the junction between In<sub>0.25</sub>Al<sub>0.125</sub>Ga<sub>0.625</sub>N and AlN grown on Al<sub>0.1875</sub>Ga<sub>0.8125</sub>N(0001) was studied in HSE06+SOC, where its CBO (AlN − In<sub>0.25</sub>Al<sub>0.125</sub>Ga<sub>0.625</sub>N) equals 1.94 eV, its calculated band gap of In<sub>0.25</sub>Al<sub>0.125</sub>Ga<sub>0.625</sub>N equals 2.44 eV and its calculated band gap of AlN equals 5.18 eV.
a Bi<sub>2</sub>Se<sub>3</sub>/WSi<sub>2</sub>N<sub>4</sub> van der Waals heterostructure was studied in r2SCAN+rVV10 with HSE06 band edges (remark: this method failed a lab check: barrier for holes), where its VBO (WSi<sub>2</sub>N<sub>4</sub> − Bi<sub>2</sub>Se<sub>3</sub>) equals 0.631 eV.
Ti(0001)/BaSb<sub>2</sub>O<sub>6</sub>(10-11) was studied in r2SCAN+rVV10, where its minimum distance across the interface d<sub>min</sub> equals 1.93 Å and its dipole potential step across the interface equals 0.127 eV.
Within r2SCAN+rVV10, Cu<sub>3</sub>Ge(100)/PbSb<sub>2</sub>O<sub>6</sub>(11-20) (remark: this method failed a lab check: work of separation) is found to have a work of separation W<sub>sep</sub> of 1.33 J/m².
Within r2SCAN+rVV10, P4/mmm FePd(100) on Fm-3m SrO(100), fit 2 is found to have a minimum distance across the interface d<sub>min</sub> of 2.28 Å and a dipole potential step across the interface of 2.34 eV.
tetragonal BiFeO<sub>3</sub> was studied in r2SCAN+U, where its total magnetic moment per atom equals 0.00 μB per atom. Experimentally, BiFeO3 (perovskite) has a saturation moment per atom of 0.01 μB (in a saturating field, 5 K, weak ferromagnetism of canted antiferromagnet, epitaxial film, SQUID magnetometry).
the BaMoO<sub>3</sub>(100)/Ge(100) interface, fit 3 was studied in r2SCAN+rVV10 with HSE06 band edges (remark: this method failed a lab check: a barrier's change between two metals on one substrate), where its n-type barrier height equals 0.732 eV and its p-type barrier height equals -0.0610 eV.
the hexagonal MoTe<sub>2</sub>(0001)/cubic ZrO<sub>2</sub>(111) interface, fit 2 was studied in r2SCAN+rVV10 with HSE06 band edges, where its VBO (MoTe<sub>2</sub> − ZrO<sub>2</sub>) equals 2.73 eV and its CBO (MoTe<sub>2</sub> − ZrO<sub>2</sub>) equals -1.06 eV.
Within r2SCAN+rVV10 with HSE06 band edges, the Mg<sub>2</sub>SiO<sub>4</sub>(100)/Cu<sub>2</sub>ZnSiS<sub>4</sub>(110) interface is found to have a VBO (Mg<sub>2</sub>SiO<sub>4</sub> − Cu<sub>2</sub>ZnSiS<sub>4</sub>) of -2.55 eV and a CBO (Mg<sub>2</sub>SiO<sub>4</sub> − Cu<sub>2</sub>ZnSiS<sub>4</sub>) of 1.53 eV.
bilayer graphene was studied in r2SCAN+rVV10, where its layer-breathing force constant per unit area (K<sub>z</sub>) equals 107 GPa/nm, its tangential stiffness equals 12.6 GPa/nm and its interlayer gap between outermost atomic planes equals 3.38 Å.
Within r2SCAN+rVV10, the 1L-PtS<sub>2</sub>/HfSiS interface is found to have an unrelaxed work of adhesion of 0.294 J/m², an interfacial spacing of 3.20 Å, a work function Φ of the contact of 4.73 eV and a ΔE<sub>vac</sub> on adding the sheet of 0.240 eV.
Within r2SCAN+rVV10, Fm-3m RbCl(100) on I4/mmm Sr4P2O(001) is found to have a work of separation W<sub>sep</sub> of 0.701 J/m², a minimum distance across the interface d<sub>min</sub> of 2.94 Å and a dipole potential step across the interface of -0.813 eV.
Within r2SCAN with HSE06 band edges, ErSi on BP(110) (remark: this method failed a lab check: a barrier's change between two contacts on one III–V crystal; this method failed a lab check: a barrier's change between two nitrides or other such compounds on Si or Ge; 4f levels left out) is found to have an n-type barrier height of 1.37 eV and a p-type barrier height of 0.581 eV.
Within r2SCAN+rVV10 with HSE06 band edges, the NaCl(100)/Ba<sub>2</sub>ZnO<sub>3</sub>(001) interface is found to have a VBO (NaCl − Ba<sub>2</sub>ZnO<sub>3</sub>) of -1.63 eV and a CBO (NaCl − Ba<sub>2</sub>ZnO<sub>3</sub>) of 0.591 eV.
YHfZr7Al3 in P21/m was studied in DFT-r2SCAN, where its atomic volume equals 21.5 Å3/atom.
cubic CdS(110)/Ba<sub>4</sub>Ta<sub>2</sub>O<sub>9</sub>(10-10) was studied in r2SCAN+rVV10, where its work of separation W<sub>sep</sub> equals 0.656 J/m², its minimum distance across the interface d<sub>min</sub> equals 2.16 Å and its dipole potential step across the interface equals 1.90 eV.